| crystal | space group | functional | surface formation energy [J/m²] |
|---|---|---|---|
| CaP₂O₆N₂H₆ (101) surface | No. 14 | r²SCAN+rVV10 | 0.79 |
| MnAuHg (112) surface | No. 129 | r2SCAN meta-GGA | 0.89 |